According to HSE12s+SOC, the (100) surface of Sr2HfS4 (Pbam) (10.9 Å film) has a calculated minimum direct band gap of 2.326 eV. According to hybrid DFT (HSE06), the (11-20) surface of Al2BPAs2 (P3m1) (9.4 Å film) has a calculated minimum direct band gap of 1.296 eV. At the hybrid DFT (HSE06) level, the (001) strontium nickelate surface (Pnma, orthorhombic) (10.7 Å thick) (remark: doubtful) shows a calculated minimum direct band gap of 0.794 eV. At the HSE03+SOC level, AuCuSeS3 (P21/m) shows a calculated minimum direct band gap of 1.528 eV and a hole effective mass (harmonic mean over directions) of 1.042 m_e. At the hybrid DFT (HSE06) level, RbSbF3Br (P-1, triclinic) shows a calculated minimum direct band gap of 4.970 eV. According to HSEsol, the (010) Zn3S2Te surface (Imm2, orthorhombic) (11.9 Å thick) has a calculated minimum direct band gap of 2.176 eV. According to HSEsol, the (010) surface of MgCd3SSe3 (Cm) (6.4 Å film) has a calculated minimum direct band gap of 2.866 eV. At the r2SCAN+D3(BJ) level, a sheet of ZrP2O6F2 (P-3m1) (2 layers) shows a calculated minimum direct band gap of 4.863 eV. According to GW (G0W0@r2SCAN), the (010) InAlPSb surface (Cc, monoclinic) (4.2 Å thick) has a calculated minimum direct band gap of 3.228 eV. According to hybrid DFT (HSE06), the (110) surface of CdHgTe2 (I-42d) (13.8 Å film) has a calculated minimum direct band gap of 1.372 eV. At the hybrid DFT (HSE06) level, the (11-20) BaVAsO6 surface (P312, trigonal) (10.0 Å thick) shows a calculated minimum direct band gap of 3.913 eV. At the DFT-LDA level, the (11-20) RbK5As2 surface (P3m1, trigonal) (11.5 Å thick) (remark: doubtful: the gap is so narrow that the bands may be crossed or inverted) shows a calculated minimum direct band gap of 0.099 eV. At the HSE12 level, SrYAuSe3 (P21/m, monoclinic) shows a calculated minimum direct band gap of 1.482 eV. According to hybrid DFT (HSE06), a (100)-oriented film of CuAsSe2 (ca. 8 Å thick, in the ordered crystal's own setting, outermost As sites occupied by Sb) has a calculated minimum direct band gap of 1.219 eV. According to DFT (PBEsol), the (100) K2NiF4-type barium orthostannate surface (8.3 Å thick) has a calculated minimum direct band gap of 2.150 eV. At the BEEF-vdW level, the (001) Cu2ZrS3 surface (C2/m, monoclinic) (19.2 Å thick) shows a calculated minimum direct band gap of 0.640 eV.